Simulation summary

[harmonic transition-state theory on r2SCAN+rVV10//rev-vdW-DF2] surface reaction SiH₃CH₃_ad → SiH₂CH₃_ad + H_ad on Si-terminated MoSi₂(112) (tetragonal phase) in the presence of 12.1 coadsorbed O per nm², 1.24 nm² surface supercell (remark: the same calculation in rev-vdW-DF2 missed its lab check on clean surfaces' barriers; the layer has a lower arrangement that the search missed; the surface itself rearranges; may include a further rebuilding of the surface): log10 γ (reaction probability per gas-phase collision with the surface, no blocking by the layer, 300 °C) = -10.9
[RPBE//rev-vdW-DF2] Mo(NH)Br₄* rearrangement to Mo(HBr)NBr₃* over Mo/N-terminated β-Mo₂N(001) (remark: no saddle was found on the path): forward barrier on the proposed reaction coordinate, measured from the adsorbed reactant = 1.50 eV
[r2SCAN] amorphous 2:1:2 indium-gallium-zinc oxide, In atom (bonded to 5 O; to 6 O without the defect; 2.80 Å from the defect) at an O vacancy (charge +2; the missing O was bonded to 2 In, 1 Ga and 1 Zn; nearest metals Ga at 1.6 Å, Zn at 2.1 Å, In at 2.6 Å, In at 2.8 Å and Zn at 3.4 Å) (remark: such values missed their lab check, which had only other elements; a learned potential made the glass; the sign means little, as η is near 1): nuclear quadrupole interaction constant C_Q(¹¹⁵In) = -258 MHz, η (EFG) = 0.91
[HSE06 ΔSCF on r2SCAN geometries] diamond-cubic Ge, pair made of substitutional phosphorus and substitutional gallium (P_Ge–Ga_Ge), at the measured lattice, charge 0, atom: Ga with 1 P at 2.41 Å and 3 Ge at 2.43 to 2.44 Å, part of the defect (remark: such values missed their lab check, which had only other elements; one k-point can split like atoms by about 0.3 eV): ΔEB(Ga 2p) relative to Ga_Ge (q = -1) = 0.56 eV
[r2SCAN+rVV10//rev-vdW-DF2] reaction Ru(C2H5)Cp(CO)2* → Ru(C2H5)Cp(CO)* + CO* on Ru(0001) precovered with 10.1 O per nm², 1.59 nm² surface supercell (remark: the same calculation in rev-vdW-DF2 missed its lab check on clean surfaces' barriers): intrinsic activation energy of the surface step, from the adsorbed reactant = 0.03 eV, coverage-induced shift of the transition-state energy from its clean-surface value, both relative to the gas phase = 1.41 eV
[rev-vdW-DF2] Ir(acac)3 adsorbed on Ir(211) precovered with 1.1 acac per nm², 1.82 nm² cell, acac: acetylacetonate: shortest interfacial C–Ir bond, adsorbate C to surface Ir = 2.15 Å, shortest interfacial O–Ir bond, adsorbate O to surface Ir = 2.08 Å, max. C-C bond length (adsorbate) = 1.51 Å, longest Ir–O bond in the adsorbed species = 2.04 Å, longest C–O bond in the adsorbed species = 1.41 Å
[HSE06 on r2SCAN+rVV10 geometries] isolated slab with 8 metal-atom layers built from bulk ferroelectric Pca21 ZrO₂ in the (011) orientation, polar c axis, -3% in-plane biaxial strain, unpassivated (remark: not checked against measurements; it may have no barrier to the lower form; only metastable; the k-mesh can miss a band edge): Eea relative to the bulk conduction-band edge (positively polarised face) = 1.50 eV, electron affinity E_vac − EC (bulk EC, surface with negative bound polarization charge) = 3.00 eV
[HISS] wurtzite AlN in P6₃mc, #186, platinum incorporated on the aluminum sublattice (Pt_Al), net magnetization 3 μB (q = 0), 2 μB (q = -1) (remark: such values missed their lab check): ΔE_rel at q = 0, initial geometry q = -1 = 0.65 eV, Huang–Rhys factor S for relaxation in charge state 0 from the geometry of charge state -1 = 13, effective mode energy in charge state 0, one-dimensional 0/-1 configuration coordinate = 41 meV, ΔE_rel at q = -1, initial geometry q = 0 = 0.66 eV, Huang–Rhys factor S for relaxation in charge state -1 from the geometry of charge state 0 = 13, effective mode energy in charge state -1, one-dimensional 0/-1 configuration coordinate = 41 meV
[HSE06 on r2SCAN geometries] low-density a-InGaZnO₄ model with ρ = 5.53 g·cm⁻³, In atom (bonded to 6 O; 3.57 Å from the defect) at an O vacancy holding two H (charge 0; as two H on metals; the missing O was bonded to 3 In and 1 Ga; nearest metals Ga at 1.9 Å, In at 2.3 Å, In at 2.4 Å, In at 2.8 Å and Zn at 3.3 Å) (remark: such values missed their lab check, which had only other elements; a learned potential made the glass; includes a lasting rearrangement of the glass): nuclear quadrupole interaction constant C_Q(¹¹⁵In) = 104 MHz
[PBEsol] Cu in Fm-3m, #225, triangular cluster of 10 Cu adatoms on the (111) surface, 6×6 cell, unreconstructed, 1 ML high in bulk stacking, all edges B steps (triangular microfacets): energy lowering due to structural relaxation = 0.25 eV, mean intra-island bond length = 2.466 Å, average height above the clean terrace = 1.95 Å
[DD-r2SCAN] cubic Y₂O₃ in Ia-3, #206, zinc incorporated on the yttrium sublattice (Zn_Y), 6-fold O-coordinated Y site, mean distance 2.28 Å, total magnetic moment 1 μB for q = 0 and 0 μB for q = -1 (remark: the same atoms are lower as another defect; the host also self-traps holes; such values missed their lab check): Eem for hole capture at q = -1 (vertical, if radiative) = 0.63 eV, vertical photoionization energy for hole emission from charge state 0 = 3.19 eV
[rev-vdW-DF2] solid Lu(C12H22NO2)3 (C12H22NO2 has SMILES CCC(C=C([O-])C(C)(C)C)=NCCOC), hypothetical P21/c molecular crystal with 4 formula units in the primitive cell, packing taken from the Er analog: calculated density = 1.387 g/cc, unique-axis cell parameter = 9.733 Å
[PBEsol on r2SCAN+rVV10 geometries] shorted MIM capacitor with a wurtzite Ga₀.₆₇Sc₀.₃₃N(0001) dielectric and Rh(111) electrodes, thickness 8 cation planes, cation-ordered alloy (zigzag chains of the less abundant cation), fcc-Rh strained in plane to the ferroelectric, atomically sharp interfaces, monodomain (remark: the same calculation in HSE06 missed its lab check): electron barrier height for polarization directed away from the interface = 1.60 eV, Schottky barrier for electrons ΦBn (P toward the contact) = 1.88 eV, hole barrier Φh at the interface with negative bound polarization charge = 1.46 eV, hole SBH at the interface on the head side of the polarization vector = 1.17 eV
[HSE06] zinc-blende GaP in F-43m, #216, gallium vacancy (V_Ga), net magnetization 1 μB (q = -2), 0 μB (q = -3) (remark: such barriers missed their lab check, and real ones can be far lower): Marcus activation energy for electron capture by the defect in charge state -2 = 0.77 eV, nonradiative hole capture barrier in the Marcus approximation, charge state -3 before capture = 0.74 eV
[rev-vdW-DF2] solid Nb(C9H18N)4 (C9H18N has SMILES CC(C)(C)C(=[N-])C(C)(C)C), molecular crystal, space group Pnna, 4 formula units per primitive cell: calculated density = 1.115 g/cc, shortest lattice parameter = 15.183 Å, second-largest lattice constant = 15.538 Å, largest lattice constant = 16.516 Å
[optB88-vdW//rev-vdW-DF2] reaction Hf(CH3O)(MeCp)2(CH3)(g) + SiH3N(CH3)2(g) → HfSi(s) + 2 cyclo[C(CH2)CHCHCHCH](g) + CH3NCH2(g) + HCHO(g) + 3 H2(g) + CH4(g) (remark: this method missed its lab check, putting depositions too far uphill): ΔEel for the reaction = 6.60 eV, thermodynamic driving force as ΔG of reaction at 200 °C, each gas at 1 bar = 2.06 eV, thermodynamic driving force as ΔG of reaction at 300 °C, each gas at 1 bar = 1.26 eV, thermodynamic driving force as ΔG of reaction at 400 °C, each gas at 1 bar = 0.46 eV
[rev-vdW-DF2] single Au adatom on bare CoSi2(111), ending in a Si-Co-Si trilayer (remark: the same calculation in r2SCAN+rVV10 missed its lab check on barriers): activation energy for adatom hopping along the easiest direction = 0.426 eV
[rev-vdW-DF2] NH₂/NH-terminated β-Si₃N₄(0001) (6.0 NH₂ nm⁻², 6.0 NH nm⁻²), band of the antisymmetric N-H stretch of weakly hydrogen-bonded NH2 bonded to Si (3 modes per cell) at the reacting site before the step N-H* + Si(nPr)(OMe)3 → N-Si(nPr)(OMe)2* + MeOH, 1.5 nm² supercell (remark: not checked against measurements): infrared intensity I⊥ (per cell, field perpendicular to the surface plane) = 11 km/mol
[r2SCAN] ZB GaAs, pair made of sulfur incorporated on the arsenic sublattice and carbon incorporated on the arsenic sublattice (S_As–C_As), charge 0, Cs symmetry, local vibrational mode: the 2nd highest of 3: proportion of the vibrational mode's kinetic energy localised on the carbon of the defect = 0.94, higher of the kinetic energy distribution (KED) fractions for the 2 gallium atoms 2.06 Å from the defect's carbon = 0.03, lesser of the fractional contributions to the mode kinetic energy from the 2 Ga neighbours 2.06 Å away from the C of the defect = 0.03, vibration angle of the defect's C atom from a ⟨110⟩ direction = 0 deg
[r2SCAN+rVV10] amorphous ZnSnO3, reaction Sn-O + H2 → Sn-H + H-O of one molecule with one Sn-O bond, at one 2.18 Å bond picked as typical, with the attacked Sn bonded to 6 O, and the leaving O to 1 Zn and 2 Sn at angles of 96° and 118° to the bond, in the product (remark: a learned potential made the glass; reducing the cations instead may be far more favourable; the molecule falls apart with no barrier): Bader atomic charge Q of the attacked tin centre = 2.29 e, partial charge (Bader) on the leaving O = -1.31 e, QTAIM charge of the molecule's attacking H atom = -0.29 e, transferred-H Bader charge = 0.63 e
[harmonic transition-state theory on rev-vdW-DF2] the reaction SiHC(CH3)(NCH3)2* → SiC(CH3)(NCH3)2* + H* on Ni(111) (remark: this method missed its lab check on barriers; the saddle is mainly another motion than the bond's breaking; further bonds break past the saddle): log10(k1/s⁻¹), forward step, T = 200 °C = 12.0, log10(k1/s⁻¹), forward step, T = 300 °C = 12.1, log10(k1/s⁻¹), forward step, T = 400 °C = 12.2, log10 kb (s⁻¹ per site, unit coverages) at 300 °C = 11.3
[PBEsol on r2SCAN+rVV10 geometries] (K, Ta) co-doped Ruddlesden-Popper Sr₄Ti₃O₁₀ (2 K on Sr sites and 2 Ta on Ti sites per 2 formula units), lowest-energy ordering found, relaxed to zero stress, SG C2, in-plane axes of the ideal Ruddlesden-Popper cell labeled a ≤ b (remark: not checked against measurements; the Ruddlesden-Popper cell can't hold tilts that may lower it): site-averaged aa component of the Ti Born effective charge tensor = 6.76 e, average Born effective charge of Ti along the b axis = 6.76 e, mean Ti Born charge Z* parallel to the c axis = 5.37 e, site-averaged aa component of the Ta Born effective charge tensor = 7.79 e, average Born effective charge of Ta along the b axis = 7.80 e, mean Ta Born charge Z* parallel to the c axis = 6.30 e
[rev-vdW-DF2] the reaction CH3OH* → CH3* + OH* on Rh(111) precovered with 1.9 (Cp) per nm², 1.57 nm² cell (remark: not checked against measurements): ΔE_rxn (species adsorbed separately) = -0.19 eV
[HSE06-D3(BJ)//r2SCAN+rVV10] otherwise H-saturated Si(111), reaction Si3H8(g) → SiH(SiH3)2* + H* (dissociative adsorption) at two neighbouring top atoms (bare Si and bare Si), surface cell area 1.15 nm² (remark: not checked against measurements): reactant adsorption energy (negative if bound) = -0.63 eV, E(product) − E(separated reactants) = -2.97 eV
[r2SCAN] N-decorated O vacancy near the interface of amorphous ZrO₂ on amorphous Al₂O₃, 0.1 Å into the a-Al₂O₃ from interface 1 (remark: one site in one model; the defect moves or rebonds away from this site; a lower structure may be missing; an unsure charge correction; its depth differs with its charge; not checked against measurements): E_bind of N (isolated-atom reference, positive = stable against loss of the atom), EF at the amorphous ZrO₂ VBM = 3.73 eV
[r2SCAN+rVV10] amorphous HfOF₂ model, top Hf atom (originally bonded to 6 F) carrying 2 C2H5 (the surface has 2 F fewer), surface unit cell of 1.39 nm² (remark: one site of one small amorphous model): Bader partial charge on the hafnium atom = 2.59 e, total Bader charge of the ligands = -0.97 e, outward shift of the Hf atom = -0.15 Å, shortest hafnium–surface bond length = 2.04 Å, number of bonds still linking the Hf atom to the surface = 4
[HISS + transition-state theory with a kT/h prefactor] an O vacancy near the interface of monoclinic HfO2(001) on amorphous SiO2, 6.0 Å into the amorphous SiO2 from interface 1, total charge 0, reaction: Si-Si + NH3 → Si-NH2 + H-Si (remark: one path at one site in one model; not checked against measurements): lg(kf/s⁻¹), ZPE-corrected, at 125 °C = -11.9, lg(kf/s⁻¹), ZPE-corrected, at 400 °C = -1.6, zero-point-corrected log10 of the reverse reaction rate in s⁻¹ at 125 °C = -17.2, zero-point-corrected log10 of the reverse reaction rate in s⁻¹ at 400 °C = -4.7
[r2SCAN+rVV10] hydroxyl-terminated monoclinic HfO₂(-111) with 2.3 terminal and 2.3 bridged OH per nm², band of the bend of OH bonded to two Hf (the 3rd highest in wavenumber of 7 such; 2 modes per cell) at the reacting site before the step O-H* + O-Hf(OH)3* → (O)2Hf(OH)2* + H2O (earlier: HfCl4 binds at O-H and loses Cl as HCl, then H2O replaces the grafted group's Cl with OH, releasing HCl (three times)), 1.3 nm² supercell (remark: such values missed their lab check in r2SCAN+rVV10): intensity-weighted mean harmonic frequency = 834 cm⁻¹, harmonic frequency of the deuterated isotopologue (D replacing H) = 613 cm⁻¹
[RPBE//r2SCAN+rVV10] hydroxylated α-Al2O3(0001), with 15.3 bridging OH per nm², reaction O-H* + O-AlH2(NEtMe2)* → (O)2AlH(NEtMe2)* + H2 (later ligand exchange; following O-H* + AlH3(NEtMe2) → O-AlH2(NEtMe2)* + H2; the grafted Al is bonded to one O and one OH of the surface), 1.37 nm² cell (remark: r2SCAN+rVV10 missed its lab check on barriers): barrier height ΔE‡ = 0.69 eV
[r2SCAN] amorphous 2:1:3 indium-gallium-zinc oxide, O atom (bonded to 1 In and 3 Zn; 3.38 Å from the defect) at an O vacancy holding one H (charge -1; as H on metal; the missing O was bonded to 2 In and 2 Zn; nearest metals Zn at 1.7 Å, In at 1.8 Å, Zn at 2.0 Å, In at 2.4 Å and In at 3.5 Å) (remark: such values missed their lab check; a learned potential made the glass; it may ionize in a larger cell; metals trap two of the electrons, and in HSE06 such forms are almost never as stable as charge +1; the sign means little, as η is near 1): ¹⁷O C_Q = -2.73 MHz, η (EFG) = 0.98
[PBEsol (partly with r2SCAN force constants) + T-matrix and Boltzmann transport] 4H-SiC in P63mc, K on C's site, 4H polytype, hexagonal (h) C site, charge +1, 2 unpaired electrons, no free-carrier scattering, 1e20 defects/cm³, averaged over directions (remark: the same calculation in r2SCAN missed its lab check on dopants that give free carriers; the defect's scattering is probably a little low; leaves out scattering by the defect's spin or reorientation; from a small supercell, whose images affect the defect strongly; sensitive to a small gap between the defect's levels): phonon thermal conductivity at 300 K with defect-induced force-constant changes but no mass difference = 148 W/(m K)
[TASK] (V_N + 2H) defect near the interface of Al₂O₃ with the GaN(0001) substrate, distance from interface 2 0.9 Å, within GaN, (000-1) N-face in contact with Al₂O₃ (remark: one site in one model; one charge is only metastable; the passivant doesn't stay bonded at the defect; the defect moves or rebonds away from this site; includes a wider rearrangement of the stack; an unsure charge correction; the same calculation in HSE06 missed its lab check): +4/+3 trap level above the GaN valence band edge = -2.00 eV